{"formula": "AgBr2Cu (11-20) surface", "sg": "R3m, #160", "case": "d_slab = 8.4 Å", "xc": "HSEsol", "ionization energy [eV]": 6.43}
{"formula": "O6Si2Sn", "sg": "C222, #21", "xc": "rigid-ion Morse (force field)", "volume per atom [Å^3/atom]": 16.8}
{"formula": "AlGa5N6 (10-10) surface", "sg": "P31m, #157", "case": "d_slab = 9.6 Å", "xc": "HSE06@PBE", "theoretical band gap [eV]": 3.15}
{"formula": "Bi2SeTe2", "sg": "R3m, #160", "case": "point defect Te_{Se}^{0}, 35 atoms/cell", "xc": "DFT-LDA", "theoretical largest spacing between adjacent energy levels near the Fermi level [eV]": 0.245, "theoretical energy separation between the highest filled and lowest empty states [eV]": 0.245, "experiment": "undoped Bi2SeTe2 (R-3m): band gap = 0.3 eV"}
{"formula": "GeMnPd (10-10) surface", "sg": "P-62m, #189", "case": "d_slab = 16.0 Å", "xc": "GGA-PBE", "net magnetization [μ_B/atom]": 1.13}
{"formula": "P2W (100) surface", "sg": "C2/m, #12", "case": "d_slab = 11.1 Å", "xc": "MACE-MPA-0 (machine-learned potential)", "surface energy γ [J m-2]": 1.61}
{"formula": "NbZn3", "case": "(111) film, about 9 Å thick", "xc": "GGA-PBE", "a-axis length [angstrom]": 5.558, "average nearest-neighbor distance [angstrom]": 2.627, "thickness between the outermost atoms [angstrom]": 7.236}
{"formula": "rutile VO2", "sg": "P42/mnm", "case": "(100) surface, 6.9 Å film", "xc": "GGA-PBE", "surface energy γ [J m-2]": 0.54}
{"formula": "theta-Al2O3", "sg": "C2/m", "xc": "GGA-PBE", "remark": "doubtful: it includes the strain energy of another functional's geometry", "formation energy from the elements [eV/atom]": -2.93, "experiment": "Al2O3 (phase not stated): formation enthalpy = -1676 kJ/mol (298.15 K)"}
{"formula": "trigonal Te (0001) surface", "case": "d_slab = 11.9 Å", "xc": "GGA-PBE", "average nearest-neighbor distance [angstrom]": 3.110, "film thickness t from the outermost nuclear positions [angstrom]": 9.413, "shortest nearest-neighbor distance [angstrom]": 3.109}
{"formula": "ordered Ga0.5Al0.5N", "sg": "P3m1, #156", "xc": "PET-OMat-S+D3(BJ) (machine-learned potential)", "formation energy from the elements [eV/atom]": -1.08}
{"formula": "Si5Sn", "sg": "P3m1, #156", "xc": "PET-MAD-S 1.6 (machine-learned potential)", "volume per atom [Å^3/atom]": 22.4}